ZnBe3ReN5 (Cc) by r²SCAN+rVV10 → ρ 6.27 g/cm3, ΔE vs. competing phases 30 meV per atom, cohesive energy 5.20 eV atom⁻¹
rhombohedral Li₃BS₃ (lithium orthothioborate) (R3c, #161) by r2SCAN → ρ 1.75 g/cm3, cohesive energy 3.99 eV atom⁻¹
V7O5 (I4/mmm) by r2SCAN → ρ 5.82 g/cm3, cohesive energy 5.74 eV atom⁻¹, DOS at E_F 0.43 per eV per atom
cubic LiReO₄ (lithium perrhenate) (P4̄3m, #215) by PBE → ρ 5.09 g/cm3, ΔE vs. competing phases 65 meV per atom, cohesive energy 5.53 eV atom⁻¹ [observed: LiReO4 (phase not stated): density 4.61 g/cm³]
hexagonal Ca₂MgAu₃P₃ (P6₃/mmc, #194) by r2SCAN → ρ 7.37 g/cm3, ΔE vs. competing phases 53 meV per atom, cohesive energy 3.72 eV atom⁻¹, DOS at E_F 0.07 per eV per atom
triclinic RbPbVO₄ (P1̄, #2), nonmagnetic calculation by r2SCAN → ρ 4.61 g/cm3, cohesive energy 4.98 eV atom⁻¹
monoclinic Lu₂MnPt₂ (C2/c, #15) by r2SCAN → ρ 13.26 g/cm3, cohesive energy 5.68 eV atom⁻¹, DOS at E_F 0.534 per eV per atom
rhombohedral LaAgSI₂ (R3̄m, #166) by r²SCAN+rVV10 → ρ 5.16 g/cm3, ΔE vs. competing phases 10 meV per atom, cohesive energy 4.10 eV atom⁻¹
K3Ta3O6(BO3)2 (P-62m) by r2SCAN → ρ 5.54 g/cm3, ΔE vs. competing phases -17 meV per atom, cohesive energy 6.51 eV atom⁻¹ [observed: density 5.61 g/cm³ (single crystal, measured density)]
hexagonal NiF₃ (nickel trifluoride) (P6/mmm, #191) by r²SCAN+U → ρ 3.52 g/cm3, ΔE vs. competing phases 62 meV per atom, DOS at E_F 0.19 per eV per atom
orthorhombic Y₃Ni₂ (Cmmm, #65) by r2SCAN → ρ 5.57 g/cm3, ΔE vs. competing phases 32 meV per atom, cohesive energy 4.61 eV atom⁻¹, DOS at E_F 0.82 per eV per atom [observed: Y3Ni2 (P41212): density 5.52 g/cm³ (X-ray density, X-ray diffraction)]
rhombohedral Th₂Zn₁₇ (R3̄m, #166) by r2SCAN → ρ 8.63 g/cm3, ΔE vs. competing phases -21 meV per atom, cohesive energy 2.20 eV atom⁻¹, DOS at E_F 0.21 per eV per atom
rhombohedral RhTe₆Br₃ (R3̄c, #167) by r²SCAN+rVV10 → ρ 5.96 g/cm3, ΔE vs. competing phases -45 meV per atom, cohesive energy 2.88 eV atom⁻¹
RbMnF6 (P-1) by r2SCAN → ρ 3.57 g/cm3, ΔE vs. competing phases 11 meV per atom, cohesive energy 3.68 eV atom⁻¹
hexagonal KYPt₂As₂ (P6₃/mmc, #194) by r2SCAN → ρ 7.89 g/cm3, cohesive energy 4.66 eV atom⁻¹, DOS at E_F 0.53 per eV per atom
rhombohedral Pb₂InNbO₆ (lead indium niobate) (R3, #146) by r2SCAN → ρ 8.57 g/cm3, ΔE vs. competing phases 28 meV per atom, cohesive energy 5.15 eV atom⁻¹
orthorhombic AgAuSe (Fddd, #70) by r²SCAN+rVV10 → ρ 9.45 g/cm3, cohesive energy 3.27 eV atom⁻¹, DOS at E_F 0.023 per eV per atom
T′-neodymium cuprate (I4/mmm, #139) by r2SCAN → ρ 7.23 g/cm3, ΔE vs. competing phases -19 meV per atom [observed: density 7.3 g/cm³ (tetragonal)]
trigonal Sr₃CdPb₂ (P3̄m1, #164) by r2SCAN → ρ 6.48 g/cm3, ΔE vs. competing phases 46 meV per atom, cohesive energy 2.61 eV atom⁻¹, DOS at E_F 0.51 per eV per atom
RbGeTaS5 (P-1) by r²SCAN+rVV10 → ρ 4.19 g/cm3, ΔE vs. competing phases -19 meV per atom, cohesive energy 4.58 eV atom⁻¹ [observed: RbGeTaS5 (triclinic): density 4.149 g/cm³ (calculated from X-ray cell)]
monoclinic CaCo₄O₈ (C2/m, #12) by r²SCAN+U → ρ 4.49 g/cm3, ΔE vs. competing phases 36 meV per atom
monoclinic NaEuPO₄ (C2/m, #12) by r2SCAN → ρ 4.86 g/cm3, ΔE vs. competing phases 41 meV per atom, cohesive energy 5.36 eV atom⁻¹
orthorhombic TiTaOs₂ (Pmma, #51) by PBE → ρ 16.30 g/cm3, ΔE vs. competing phases 11 meV per atom, cohesive energy 8.03 eV atom⁻¹, DOS at E_F 0.61 per eV per atom
LaI3 (Cmcm) by r²SCAN+rVV10 → ρ 5.52 g/cm3, cohesive energy 3.92 eV atom⁻¹ [observed: density 5.63 g/cm³, cohesive energy 3.67 eV per atom (heats of formation)]